Simulation summary

Task: estimate the PBEsol result for tetragonal Ga2GeMn5 [I-4m2] ((001) in-plane biaxial strain of +1%) (remark: not the ground state).
Answer: strain perpendicular to the (001) plane -1.775 %

Task: estimate the LDA result for cubic BaBiO6SnSr [F-43m].
Answer: average DOS within approximately ±0.2 eV of the Fermi level 0.108 states/eV per atom

Task: estimate the SevenNet-0 (machine-learned potential) result for tetragonal Fe2NiPt [P4/mmm].
Answer: V/N 13 Å^3/atom

Task: estimate the LAK result for tetragonal Sb4Sc2Zn [P-4m2] ((001) in-plane biaxial strain of +1.6%) (remark: doubtful: the k-mesh, or the interpolation on it, may be too coarse).
Answer: average DOS within approximately ±0.2 eV of the Fermi level 0.318 states/eV per atom

Task: estimate the LDA result for tetragonal Fe2Ni9Pb [P4/mmm].
Answer: total magnetic moment per atom 0.8 μB/atom

Task: estimate the PBEsol result for rhombohedral CdHgSe2 [R3m].
Answer: GH 14.69 GPa, polycrystalline Young's modulus (Hill) 40.27 GPa, second-order elastic constant C11 76.64 GPa, second-order elastic constant C12 42.23 GPa, second-order elastic constant C13 37.07 GPa and second-order elastic constant C33 80.73 GPa

Task: estimate the r²SCAN result for monoclinic Ba2Cu3FeGa10 [Cm].
Answer: average DOS within approximately ±0.4 eV of the Fermi level 0.362 states/eV per atom

Q: What does TM give for rhombohedral NdRbS2 [R-3m] (+1.5% [0001]/[11-20] shear strain)?
A: The total magnetic moment per atom is 0.8 μB/atom.

Task: estimate the r²SCAN result for HgAl2Te4 [P-42m].
Answer: compression modulus 34 GPa

Task: estimate the EAM (force field) result for rhombohedral Mo3Ti [R-3m] ((11-20) in-plane biaxial strain of +1.5%).
Answer: V/N 16 Å^3/atom

Task: estimate the PBEsol result for stannite Cu2GeHgS4 [I-42m] (+1% [100] uniaxial strain).
Answer: calculated energy band gap 0.0 eV
In experiments on unstrained Cu2GeHgS4 (high-temperature orthorhombic, Pmn21), the band gap is 1.6 eV.

Task: estimate the HSE06 result for tetragonal Cr4MoTa5 [P4/mmm].
Answer: calculated energy band gap 0.0 eV

Task: estimate the HSE06 result for PtSn4 [Ccce] (+1.5% shear strain between [010] and [001]).
Answer: average DOS within approximately ±0.2 eV of the Fermi level 0.237 states/eV per atom, E_strain 0.519 meV per atom and tangential stress 0.432 GPa

Task: estimate the r²SCAN result for rhombohedral NbRu3Si2V [R3m] ((0001) in-plane biaxial strain of +2%).
Answer: average in-plane stress (σxx + σyy)/2 (tensile > 0) 8.151 GPa

Task: estimate the r²SCAN result for double perovskite Sr2AlTaO6 [Fm-3m].
Answer: threshold energy for strong absorption (10 per micrometer) 4.863 eV, reflectance at 589 nm 12.63 %, n(589 nm) 2.103, k (589 nm) 0.000 and n(193 nm) 1.638

Q: What does r²SCAN give for BaCaPb [Pnma] (at 1 GPa)?
A: The cell length a is 8.849 Å, the unit-cell parameter b is 5.309 Å, the cell length c is 9.616 Å, the density is 5.655 g/cm3, the mean nearest-neighbor separation is 3.359 Å and the smallest first-neighbour distance of barium is 3.585 Å.